First-principles data

| Compound | Space group | Case | experiment | Theory | Remark | Result |
|---|---|---|---|---|---|---|
| tetragonal Sr₂TiO₃F₂ | P4/nmm | - | - | PBEsol0 | - | theoretical direct gap E_g,dir 5.396 eV |
| MgAs2 | Cmce | - | - | HSE06 | - | theoretical direct gap E_g,dir 0.476 eV |
| K2InScI6 | R3 | - | - | revM06 | - | theoretical direct gap E_g,dir 4.575 eV |
| monoclinic C₁₀H₄F₃NO₂S | P2₁/c | P = 2 GPa | - | LAK | - | theoretical direct gap E_g,dir 2.992 eV |
| monoclinic Zn₂HgP₆F₆ | C2/m | - | - | rVV10 | - | theoretical direct gap E_g,dir 0.510 eV |
| C40 CrSi₂ | - | -1% uniaxial strain parallel to [0001] | unstrained CrSi2 (P6222): smallest direct gap = 0.67 eV (optical absorption) | GW (G₀W₀@PBE) | - | theoretical direct gap E_g,dir 0.663 eV |
| monoclinic La₂TaNbN₄O₂ | Pm | - | - | B3LYP | - | theoretical direct gap E_g,dir 2.916 eV |
| orthorhombic BaAu₂GeS₂Se₂ | P2₁2₁2 | constrained to the SrAu₂GeS₂Se₂ lattice | - | HSE06 | - | theoretical direct gap E_g,dir 1.837 eV |
| orthorhombic C₂H₂N₂S₂ | Pbca | - | - | HSE06+D3(BJ) | - | theoretical direct gap E_g,dir 3.877 eV |
| YCl3 | P63/m | - | - | revM06 | - | theoretical direct gap E_g,dir 7.161 eV |
| monoclinic Mg₆Te₅Se | C2/m | -3.6% uniaxial deformation along [010], cell otherwise fixed | - | HSE06 | - | theoretical direct gap E_g,dir 1.373 eV; harmonic mean of the directional hole effective masses 0.325 m_0; elastic strain energy 11.01 meV atom⁻¹; axial stress under uniaxial loading (tensile positive) -4.042 GPa |
| monoclinic PdNb₂S₆ | C2/m | +2% uniaxial deformation along [010], cell otherwise fixed | - | HSE06+D3(BJ) | doubtful | theoretical direct gap E_g,dir 0.735 eV |
| trigonal In₂Ge₂O₅ | P3̄m1 | - | - | evGW@r²SCAN | - | theoretical direct gap E_g,dir 0.921 eV; median optical transition energy E_med 4.975 eV |
| Sb2AsS2 | C2/m | +4.5% biaxial strain in the (100) plane, other dimensions held | - | optPBE-vdW | - | theoretical direct gap E_g,dir 0.575 eV |
| α-CO | - | -1.2% uniaxial strain parallel to [001] | - | HSE06+D3 | doubtful: the cells may differ in a second way, such as a distortion that only some of them made, so their differences needn't come from the stated change | theoretical direct gap E_g,dir 7.910 eV |
| monoclinic BeAs₂ | C2/c | P = 12 GPa | - | HSE06 | - | theoretical direct gap E_g,dir 1.046 eV; harmonic mean of the directional hole effective masses 0.206 m_0 |
| rhombohedral SrZrO₃ | R3̄ | - | - | mBEEF | - | theoretical direct gap E_g,dir 5.580 eV |
| monoclinic CaGe₄O₉ | C2 | - | - | r²SCAN-L | - | theoretical direct gap E_g,dir 3.502 eV |
| triclinic C₈H₁₄O₆Se₂ | P1̄ | - | - | B3LYP+SOC | - | theoretical direct gap E_g,dir 6.316 eV |
| GaAlN2 | Pca21 | - | - | PBE0 | - | theoretical direct gap E_g,dir 5.097 eV |
| tetragonal Sc₄In₃N₇ | I4/mmm | I4/mmm site ordering, fraction of unlike pairs = 19% | - | HSE06 | - | theoretical direct gap E_g,dir 1.291 eV; ΔE vs. I4mm order -13.37 meV atom⁻¹ |
| tetragonal Cs₂UO₄ | I4/mmm | - | - | PBE0+SOC | - | theoretical direct gap E_g,dir 4.250 eV |
| triclinic C₁₀H₁₀Cl₂HgN₆O₂ | P1̄ | - | - | GW (G₀W₀@PBE) | - | theoretical direct gap E_g,dir 4.990 eV |
| triclinic Ag₂Zn₂AlGaTe₆ | P1 | - | - | DD-RSH-CAM+SOC | - | theoretical direct gap E_g,dir 1.239 eV |
| orthorhombic SnPbGe₄Si₁₀ | Amm2 | (010) plane strained biaxially by +1.5%, remaining dimensions unchanged | - | HSE06 | - | theoretical direct gap E_g,dir 0.956 eV |
| Si | C2/m | - | Si (Fd-3m): smallest direct gap = 3.4 eV (300 K) | vdW-DF2 | - | theoretical direct gap E_g,dir 1.000 eV |
| C16H10HgN4S4 | C2 | at 1 GPa | - | rVV10 | - | theoretical direct gap E_g,dir 2.027 eV |
| Cd2Zn2Se3Te | C2 | +0.5% biaxial strain in the (001) plane | - | PBEsol | - | theoretical direct gap E_g,dir 0.676 eV |
| In₂BrI | - | ultrathin sheet | - | PBEsol+D3(BJ)+U | doubtful: the gap is so narrow that the bands may be crossed or inverted | theoretical direct gap E_g,dir 1.621 eV |
| CoI3 | C2/m | - | - | r²SCAN+rVV10 | - | theoretical direct gap E_g,dir 0.988 eV |
| tetragonal Ag₅FCl₄ | I4/mmm | constrained to the Ag₅FBr₄ lattice | - | B3LYP | - | theoretical direct gap E_g,dir 2.906 eV |
| wurtzite HgS | - | - | HgS (red HgS, P3121): band gap = 2.1 eV | PBE0 | - | theoretical direct gap E_g,dir 1.066 eV |